Task: estimate the r2SCAN meta-GGA result for Ti3NiAl3Si2 (P-62m).
Answer: electrons per atom (filled shells, Ti 3d) 3.0, band centre from the Fermi level (filled shells, Ti 3d) -1.83 eV, electrons per atom (filled shells, Ni 3d) 8.9, band centre from the Fermi level (filled shells, Ni 3d) -2.68 eV, electrons per atom (filled shells, Al 3p) 2.4 and band centre from the Fermi level (filled shells, Al 3p) -4.14 eV

Q: What does r2SCAN meta-GGA give for MgKP3O9 (No. 146)?
A: The electrons per atom (filled shells, K 3p) is 6.0, the band centre from the valence band top (filled shells, K 3p) is -10.44 eV, the electrons per atom (filled shells, P 3p) is 1.1, the band centre from the valence band top (filled shells, P 3p) is -5.20 eV, the electrons per atom (filled shells, O 2p) is 5.1 and the band centre from the valence band top (filled shells, O 2p) is -2.51 eV.